First-principles data

With DFT (r2SCAN), we obtain for the (11-20) surface of ZnInAlO4 (space group R3m) an E_vac − E_VBM of 6.2 eV.
As measured, the (100) surface of Si (Fd-3m) has an ionisation energy of 5.3 eV (diamond, single crystal, (100) face, clean 2x1 reconstructed surface). Calculations on the (100) surface of diamond cubic Si (space group Fd-3m) with DFT (r2SCAN) yield an E_vac − E_VBM of 5.1 eV.
With DFT (r2SCAN), we obtain for the (102) surface of CdGa2SiN4 (space group I-42m) an E_vac − E_VBM of 5.5 eV.
With r2SCAN+U+rVV10, we obtain for the trigonal Cl6MoNa3 (0001) surface (space group P-31c) an E_vac − E_VBM of 7.5 eV.
With DFT (r2SCAN), we obtain for the CaGeO3 perovskite (120) surface (space group Pnma) an E_vac − E_VBM of 6.8 eV.
With DFT (r2SCAN), we obtain for the monoclinic Na2O3P (110) surface (space group C2/m) an E_vac − E_VBM of 5.2 eV.
With DFT (r2SCAN), we obtain for the hexagonal Al3BC3 (11-20) surface (space group P6_3cm) an E_vac − E_VBM of 4.6 eV.
With DFT (r2SCAN), we obtain for the orthorhombic K3S3SbSe (010) surface (space group Cmc2_1) an E_vac − E_VBM of 4.5 eV.